Calculated properties

| crystal | system | theory | remark | result |
|---|---|---|---|---|
| GeSe₂ with an amorphous structure | one Ne atom, at one cell's bottleneck, in a ring of 10 Ge and 10 Se atoms, centred 2.53 Å from the nearest atom of the undisturbed glass, closest contact Ne to Se 2.77 Å | transition-state theory on r2SCAN+rVV10 | not checked against measurements; a learned potential made the glass; the top is approximate, as no saddle converged; uncertain by an order of magnitude or more; a real film may be far more permeable | log10 P at 25 °C for that cell (dilute-gas permeability P in mol/(m·s·Pa)) -19.7; log10 P at 200 °C for that cell (dilute-gas permeability P in mol/(m·s·Pa)) -17.4; log10 P at 400 °C for that cell (dilute-gas permeability P in mol/(m·s·Pa)) -16.2 |
| borosilicate glass with a 4:15 molar ratio of boron to silicon (model composition Si₃₀B₈O₇₂) | one N2 molecule | transition-state theory on r2SCAN+rVV10 | not checked against measurements; the glass is a bond-switching model; uncertain by an order of magnitude or more; a real film may be far more permeable | log10 of the permeability coefficient in mol/(m·s·Pa) at infinite dilution and 200 °C, median over 5 simulation cells -22.6; log10 of the permeability coefficient in mol/(m·s·Pa) at infinite dilution and 400 °C, median over 5 simulation cells -20.1; log10 of the permeability coefficient in mol/(m·s·Pa) at infinite dilution and 900 °C, median over 5 simulation cells -17.5 |
| amorphous SiO2 of ordinary density, built by bond switching | one HCl molecule, at one cell's bottleneck, in a ring of 7 Si and 7 O atoms, centred 2.27 Å from the nearest atom of the undisturbed glass, closest contact H to O 1.92 Å | transition-state theory on r2SCAN+rVV10 | not checked against measurements; the glass is a bond-switching model; the top is approximate, as no saddle converged; uncertain by an order of magnitude or more; a real film may be far more permeable | log10 P at 200 °C for that cell (dilute-gas permeability P in mol/(m·s·Pa)) -26.8; log10 P at 400 °C for that cell (dilute-gas permeability P in mol/(m·s·Pa)) -23.4; log10 P at 900 °C for that cell (dilute-gas permeability P in mol/(m·s·Pa)) -19.9 |
| MgAl₂O₄ with an amorphous structure | one N2 molecule, at one cell's bottleneck, in a ring of 3 Al, 3 Mg and 6 O atoms, centred 1.55 Å from the nearest atom of the undisturbed glass, closest contact N to Mg 2.11 Å | transition-state theory on r2SCAN+rVV10 | not checked against measurements; a learned potential made the glass; bonds of the glass change; a lower path may be missing; uncertain by an order of magnitude or more; a real film may be far more permeable | log10 P at 25 °C for that cell (dilute-gas permeability P in mol/(m·s·Pa)) -79.7; log10 P at 200 °C for that cell (dilute-gas permeability P in mol/(m·s·Pa)) -56.0; log10 P at 400 °C for that cell (dilute-gas permeability P in mol/(m·s·Pa)) -43.9 |
| Na₂Si₂O₅ with an amorphous structure | one N2 molecule | transition-state theory on PBE0-D3(BJ) on r2SCAN+rVV10 geometries | not checked against measurements; a learned potential made the glass; uncertain by an order of magnitude or more; a real film may be far more permeable; in some cells a lower path may be missing, or what the saddle joins is unconfirmed, or the barrier is only a lower bound for its path, or one of the path's saddles is unconfirmed, so the barrier may be too low | log10 of the permeability coefficient in mol/(m·s·Pa) at infinite dilution and 25 °C, median over 5 simulation cells -42.2; log10 of the permeability coefficient in mol/(m·s·Pa) at infinite dilution and 200 °C, median over 5 simulation cells -32.2; log10 of the permeability coefficient in mol/(m·s·Pa) at infinite dilution and 400 °C, median over 5 simulation cells -27.1 |
| Y₂O₃ with an amorphous structure | one N2 molecule, at one cell's bottleneck, in a ring of 4 Y and 4 O atoms, centred 1.91 Å from the nearest atom of the undisturbed glass, closest contact N to O 2.32 Å | transition-state theory on r2SCAN+rVV10 | not checked against measurements; a learned potential made the glass; uncertain by an order of magnitude or more; a real film may be far more permeable | log10 P at 25 °C for that cell (dilute-gas permeability P in mol/(m·s·Pa)) -58.4; log10 P at 200 °C for that cell (dilute-gas permeability P in mol/(m·s·Pa)) -42.6; log10 P at 400 °C for that cell (dilute-gas permeability P in mol/(m·s·Pa)) -34.5 |